{"compound": "m-HfO₂", "system": "Sr_{Hf}-Zr_{Hf}, charge -1, spin 1/2, about C1 symmetry, nucleus: Hf with 7 O at 2.02 to 2.42 Å, 2.03 Å from the atom with the most spin", "method": "PBEsol on HSE06 geometries", "net spin on the atom (in its Voronoi cell) [electrons]": -0.011}
{"compound": "Si2N2O", "space_group": "Cmc21", "system": "vanadium (V, which isn't a vacancy) on Si's site, charge -2, spin 3/2, about C1 symmetry, nucleus: Si with 1 O at 1.64 Å and 3 N at 1.65 to 1.75 Å, 3.1 Å from the atom with the most spin", "method": "DD-PBE0 on HSE06 geometries", "net spin on the atom (in its Voronoi cell) [electrons]": 0.008}
{"compound": "diamond cubic Si", "space_group": "Fd-3m", "system": "Sn on Si's site next to interstitial Ni, charge +1, spin 1/2, about Cs symmetry, nucleus: Si with 4 Si at 2.34 to 2.47 Å and 1 Ni at 2.37 Å, 2.37 Å from the atom with the most spin, mean of 2 alike", "method": "r²SCAN on HSE06 geometries", "remark": "sensitive to the k-mesh", "net spin on the atom (in its Voronoi cell) [electrons]": 0.013}
{"compound": "cubic Y2O3", "space_group": "Ia-3", "system": "Ge on Y's site next to interstitial O, charge +2, spin 1/2, on the Y site with 6 O at a mean 2.28 Å, about C1 symmetry, nucleus: Y with 7 O at 2.23 to 2.54 Å, 2.26 Å from the atom with the most spin", "method": "r²SCAN on HSE06 geometries", "net spin on the atom (in its Voronoi cell) [electrons]": -0.011}
{"compound": "3C-SiC", "system": "point defect Mo_{Si}, 3C polytype, charge 0, spin 1, about Td symmetry, nucleus: Si with 4 C at 1.87 to 1.89 Å, 3.12 Å from the atom with the most spin, mean of 12 alike", "method": "r²SCAN on HSE06 geometries", "net spin on the atom (in its Voronoi cell) [electrons]": 0.020}
{"compound": "zinc-blende GaAs", "space_group": "F-43m", "system": "O_{As}-Si_{Ga}, charge -1, spin 1/2, about Cs symmetry, nucleus: Ga with 3 As at 2.53 to 2.69 Å and 1 Ga at 2.84 Å, with the most spin, mean of 2 alike", "method": "HSE06 hybrid DFT", "remark": "this charge is never the stable one", "net spin on the atom (in its Voronoi cell) [electrons]": 0.191, "net s spin on the atom (in its PAW sphere) [electrons]": 0.159, "net p spin on the atom (in its PAW sphere) [electrons]": 0.031}
{"compound": "alpha-quartz SiO2", "space_group": "P3221", "system": "S on O's site next to a vacancy of O, charge -1, spin 1/2, about C1 symmetry, nucleus: Si with 2 O at 1.66 to 1.69 Å, 1 S at 2.15 Å and 1 Si at 2.37 Å, with the most spin", "method": "HSE06 hybrid DFT", "remark": "a lower, rearranged state exists", "net spin on the atom (in its Voronoi cell) [electrons]": 0.328, "net s spin on the atom (in its PAW sphere) [electrons]": 0.062, "net p spin on the atom (in its PAW sphere) [electrons]": 0.060, "net d spin on the atom (in its PAW sphere) [electrons]": 0.024}
{"compound": "β-Si₃N₄", "space_group": "P6₃/m", "system": "Hf_{Si}-O_{N}, charge 0, spin 1/2, on the N site with 3 Si at a mean 1.73 Å, about Cs symmetry, nucleus: Si with 4 N at 1.66 to 1.76 Å, 3.05 Å from the atom with the most spin, mean of 2 alike", "method": "r²SCAN on HSE06 geometries", "remark": "this charge is never the stable one", "net spin on the atom (in its Voronoi cell) [electrons]": 0.015}
{"compound": "h-BN", "space_group": "P63/mmc", "system": "Si on B's site next to Si on B's site, at the measured lattice, charge +1, spin 1/2, about C1 symmetry, nucleus: Si with 3 N at 1.69 to 1.71 Å, part of the defect and with the most spin", "method": "DD-PBE0 on HSE06 geometries", "net spin on the atom (in its Voronoi cell) [electrons]": 0.597}
{"compound": "diamond-cubic Ge", "system": "V_{Ge}-Fᵢ, at the measured lattice, charge 0, spin 1/2, about Cs symmetry, nucleus: Ge with 4 Ge at 2.44 to 2.47 Å, 6.08 Å from the atom with the most spin, mean of 2 alike", "method": "DD-PBE0 on HSE06 geometries", "remark": "sensitive to the k-mesh", "net spin on the atom (in its Voronoi cell) [electrons]": 0.016}
{"compound": "HfZrO₄", "space_group": "Pc", "system": "point defect Y_{Zr}, polar orthorhombic phase, Hf and Zr in alternate (001) planes, charge 0, spin 1/2, about C1 symmetry, nucleus: Hf with 7 O at 2.09 to 2.24 Å, 2.11 Å from the atom with the most spin", "method": "r²SCAN on HSE06 geometries", "remark": "a lower, rearranged state exists", "net spin on the atom (in its Voronoi cell) [electrons]": -0.011}
{"compound": "rutile SnO₂", "system": "point defect Zn_{Sn}, charge -1, spin 1/2, about Cs symmetry, nucleus: Sn with 6 O at 2.01 to 2.08 Å, 4.69 Å from the atom with the most spin", "method": "PBEsol on HSE06 geometries", "net spin on the atom (in its Voronoi cell) [electrons]": -0.001}
{"compound": "alpha-Al₂O₃", "space_group": "R-3c", "system": "Y_{Al}-Y_{Al}, charge +2, spin 1, about C1 symmetry, nucleus: Y with 9 O at 2.04 to 2.91 Å, part of the defect, 6.14 Å from the atom with the most spin", "method": "PBEsol on HSE06 geometries", "net spin on the atom (in its Voronoi cell) [electrons]": -0.001}
{"compound": "tetragonal SrTiO3", "space_group": "I4/mcm", "system": "Rh on Ti's site, charge +1, spin 1, about C1 symmetry, nucleus: Rh with 6 O at 1.86 to 1.99 Å, part of the defect and with the most spin", "method": "r²SCAN on HSE06 geometries", "remark": "some of the distortion may be the host's own", "net spin on the atom (in its Voronoi cell) [electrons]": 1.064}
{"compound": "zircon-type HfSiO₄", "system": "point defect Cu_{Hf}, charge +1, spin 2, about C1 symmetry, nucleus: Si with 4 O at 1.60 to 1.71 Å, 4.11 Å from the atom with the most spin", "method": "PBEsol on HSE06 geometries", "remark": "a lower, rearranged state exists", "net spin on the atom (in its Voronoi cell) [electrons]": -0.005}
{"compound": "zircon-type ZrSiO₄", "system": "F_{O}-N_{O}, charge +1, spin 1/2, about Cs symmetry, nucleus: Si with 3 O at 1.62 to 1.63 Å and 1 N at 1.74 Å, 1.74 Å from the atom with the most spin", "method": "r²SCAN on HSE06 geometries", "net spin on the atom (in its Voronoi cell) [electrons]": 0.010}
{"compound": "zinc-blende GaP", "system": "Mg_{Ga}-O_{P}, charge -1, spin 1/2, about Cs symmetry, nucleus: P with 4 Ga at 2.36 to 2.38 Å, 2.38 Å from the atom with the most spin", "method": "r²SCAN on HSE06 geometries", "net spin on the atom (in its Voronoi cell) [electrons]": 0.045}
{"compound": "monoclinic ZrO2", "space_group": "P21/c", "system": "La on Zr's site next to Ti on Zr's site, charge -2, spin 1/2, about C1 symmetry, nucleus: Ti with 7 O at 1.92 to 2.66 Å, part of the defect and with the most spin", "method": "DD-PBE0 on HSE06 geometries", "net spin on the atom (in its Voronoi cell) [electrons]": 0.889}
{"compound": "zinc-blende SiGe", "space_group": "F-43m", "system": "interstitial Co, an ordered alloy, charge +1, spin 1, about Td symmetry, nucleus: Ge with 4 Si at 2.40 to 2.44 Å and 1 Co at 2.81 Å, 2.81 Å from the atom with the most spin, mean of 6 alike", "method": "HSE06 hybrid DFT", "net spin on the atom (in its Voronoi cell) [electrons]": -0.007, "net s spin on the atom (in its PAW sphere) [electrons]": 0.002, "net p spin on the atom (in its PAW sphere) [electrons]": -0.007, "net d spin on the atom (in its PAW sphere) [electrons]": 0.002}
{"compound": "wurtzite AlN", "space_group": "P6₃mc", "system": "point defect Pt_{Al}, charge +2, spin 1/2, about Cs symmetry, nucleus: Pt with 4 N at 1.97 to 2.03 Å, part of the defect and with the most spin", "method": "HSE06 hybrid DFT", "net spin on the atom (in its Voronoi cell) [electrons]": 0.405, "net s spin on the atom (in its PAW sphere) [electrons]": -0.002, "net p spin on the atom (in its PAW sphere) [electrons]": 0.023, "net d spin on the atom (in its PAW sphere) [electrons]": 0.327}
{"compound": "zinc-blende InP", "space_group": "F-43m", "system": "Se on P's site next to a vacancy of P, charge +1, spin 1/2, about C1 symmetry, nucleus: In with 4 P at 2.55 to 2.57 Å, 8.4 Å from the atom with the most spin", "method": "r²SCAN on HSE06 geometries", "remark": "this charge is never the stable one", "net spin on the atom (in its Voronoi cell) [electrons]": 0.016}
{"compound": "A-type La₂O₃", "system": "point defect Mn_{La}, charge +1, spin 3/2, about Cs symmetry, nucleus: La with 7 O at 2.37 to 2.70 Å, 3.91 Å from the atom with the most spin, mean of 2 alike", "method": "r²SCAN on HSE06 geometries", "remark": "this charge is never the stable one", "net spin on the atom (in its Voronoi cell) [electrons]": 0.004}
{"compound": "wurtzite GaN", "space_group": "P63mc", "system": "interstitial Mo, charge +3, spin 3/2, about Cs symmetry, nucleus: Ga with 4 N at 1.91 to 2.02 Å, 2.81 Å from the atom with the most spin", "method": "DD-PBE0 on HSE06 geometries", "net spin on the atom (in its Voronoi cell) [electrons]": 0.008}
{"compound": "cubic diamond (C)", "system": "Mg_{C}-Si_{C}, charge +1, spin 1/2, about Cs symmetry, nucleus: Si with 3 C at 1.82 Å and 1 Mg at 2.23 Å, part of the defect, 2.38 Å from the atom with the most spin", "method": "r²SCAN on HSE06 geometries", "remark": "probably depends on the cell's size", "net spin on the atom (in its Voronoi cell) [electrons]": -0.001}